Simulation summary

crystal  case  theory  remark  result
amorphous InGaZnO4 (cooled at 270 K/ps)  nearest metal to an H on metal at interstitial H (charge -1)  r²SCAN ΔSCF  not checked against measurements; a learned potential made the glass; some sites aren't minima in HSE06; some sites include a lasting rearrangement of the glass; most sites probably have a lower form  scatter (1σ) of the core-level Zn 2p binding-energy shift (over 14 sites where that is Zn) 0.32 eV
a-InGaZnO (In:Ga:Zn = 4:2:3)  metal atom (of those within 4 Å) whose 1s level changes most at an O vacancy (charge +2)  r²SCAN ΔSCF  not checked against measurements; a learned potential made the glass; some sites aren't minima in HSE06; some sites include a lasting rearrangement of the glass  scatter (1σ) of the core-level Zn 2p binding-energy shift (over 11 sites where that is Zn) 0.37 eV
a-InGaZnO (In:Ga:Zn = 3:1:2)  nearest metal to an H on metal at an O vacancy holding one H (charge +1)  r²SCAN ΔSCF  not checked against measurements; a learned potential made the glass; some sites include a lasting rearrangement of the glass  scatter (1σ) of the core-level Zn 2p binding-energy shift (over 8 sites where that is Zn) 0.18 eV
amorphous Ga-Zn oxide (Ga:Zn = 1:5)  metal with a share of the trapped electrons at an O vacancy holding one H (charge -1; with two electrons trapped on metals)  LAK ΔSCF on r²SCAN geometries  not checked against measurements; a learned potential made the glass; some sites may ionize in a larger cell; most sites are probably less stable than at charge +1  scatter (1σ) of the core-level Zn 2p binding-energy shift (over 9 sites where that is Zn) 0.37 eV